Simulation summary

When an atomically thin sheet of SbGaTe3 in P2_1/m (1 layer) is calculated with DFT (r2SCAN), the ionisation energy is 4.90 eV.
When the (100) surface of In2GaP2As in I-4m2 (8.2 Å film) is calculated with MVS, the ionisation energy is 5.58 eV.
We ran HSE12s on an AgLuTe2(10-10) slab in P-3m1 (11.1 Å film) and found that its ionisation energy is 5.57 eV.
When a Ga3NP2(100) slab in I-4m2 (7.3 Å film) is calculated with SCAN, the ionisation energy is 5.27 eV.